With rev-vdW-DF2, we obtain for CHCCHCHCHO(ads) → CHCCHCHCO(ads) + H(ads) on the Mo(110) surface (remark: not checked against measurements) a surface reaction energy ΔE, each adsorbate in its own cell of -0.62 eV.
With RPBE//rev-vdW-DF2, we obtain for the reaction OCHNCHO* + O* → OCHNCO* + OH* on Cu(111) (remark: not checked against measurements) a surface reaction energy ΔE, each adsorbate in its own cell of 0.43 eV.